First-principles data

Crystal & Space group & Case & Method & Remark & Defect formation enthalpy ΔHf [eV] \\
\hline
GaInCdSe2Te2 & C2 & neutral Te vacancy, 35-atom cell, from the pure elements & DFT-LDA & doubtful: it includes the strain energy of another functional's geometry & 2.24 \\
Y4O & Pm-3m & neutral Y vacancy (14-fold site), 35-atom cell, Y-rich & PET-MAD-S 1.6 (machine-learned potential) & - & 2.05 \\
Zr3MgN & Cmcm & neutral interstitial N, 30-atom cell, from the pure elements & vdW-DF-cx & doubtful: it includes the strain energy of another functional's geometry & -3.47 \\
Zr2Ta2WC5 & Cm & neutral Zr vacancy (site 1 of 2), 30-atom cell, from the pure elements & HSE06 hybrid DFT & doubtful: it includes the strain energy of another functional's geometry & 5.73 \\
HfSc2MgO6 & R3 & neutral Sc-on-Hf antisite, 40-atom cell, from the pure elements & PET-OMat-S (machine-learned potential) & - & 2.08 \\
Y7CoI12 & R-3 & neutral I vacancy (site 1 of 2), 40-atom cell, from the pure elements & r2SCAN+rVV10 & doubtful: it includes the strain energy of another functional's geometry & 3.94 \\
GaPd2Sc2 & Immm & neutral interstitial Ga, 30-atom cell, from the pure elements & DFT (PBEsol) & - & -0.21 \\
Ir6MoV & P-6m2 & neutral O in an interstitial position, 24-atom cell, from the pure elements & r2SCAN meta-GGA & - & 1.75 \\
Ir6TaZr & P4/mmm & neutral Ir vacancy (site 1 of 2), 32-atom cell, from the pure elements & HSE06 hybrid DFT & doubtful: it includes the strain energy of another functional's geometry & 4.01 \\
InSr2NaBr6 & R3 & neutral Br vacancy (site 1 of 2), 30-atom cell, from the pure elements & HSE06 hybrid DFT & doubtful: it includes the strain energy of another functional's geometry & 3.93 \\
Zn2Ag5Ca2 & P4/mmm & neutral interstitial Ca, 36-atom cell, from the pure elements & N12 & doubtful: it includes the strain energy of another functional's geometry & 1.41 \\
Ti2Hf3S2Se8 & P3m1 & neutral Ti vacancy (next to 6 Se), 45-atom cell, from the pure elements & BEEF-vdW & doubtful: it includes the strain energy of another functional's geometry & 4.48 \\